Computed values

When gaseous Ru(C6H6)(chd) (name: (benzene)(1,3-cyclohexadiene)ruthenium) is calculated with binary-encounter-Bethe (BEB) theory on G0W0 levels//ωB97X-D3(BJ) (remark: not checked against measurements), the total cross section for ionization by electron impact at 50 eV is 37.8 Å², the total cross section for ionization by electron impact at 70 eV is 39.3 Å², the total cross section for ionization by electron impact at 100 eV is 37.8 Å², the total cross section for ionization by electron impact at 200 eV is 29.6 Å², the total cross section for ionization by electron impact at 500 eV is 17.2 Å² and the total cross section for ionization by electron impact at 1000 eV is 10.4 Å². When gaseous Pd(OH)(dmap) (name: (1-dimethylamino-2-propoxo)(hydroxo)palladium) is calculated with binary-encounter-Bethe (BEB) theory on Hartree-Fock orbitals with an ωB97M-V threshold (remark: not checked against measurements), the total cross section for ionization by electron impact at 50 eV is 20.6 Å², the total cross section for ionization by electron impact at 70 eV is 22.6 Å², the total cross section for ionization by electron impact at 100 eV is 22.7 Å², the total cross section for ionization by electron impact at 200 eV is 18.9 Å², the total cross section for ionization by electron impact at 500 eV is 11.5 Å² and the total cross section for ionization by electron impact at 1000 eV is 7.10 Å².